DFT results

monoclinic HfO2, complex formed by Y on the Hf site and Nb on the Hf site, charge +1, spin 1/2, about C1 symmetry, nucleus: O with 2 Hf at 2.14 to 2.16 Å and 1 Y at 2.37 Å, with the most spin / DD-PBE0 on HSE06 geometries / ¹⁷O A_iso: -41.2 MHz / anisotropic ¹⁷O hyperfine coupling constant b (A∥ = a + 2b): -116 MHz / ¹⁷O quadrupole coupling constant: -14.0 MHz / integrated spin magnetization in the atom's Voronoi volume: 0.780 electrons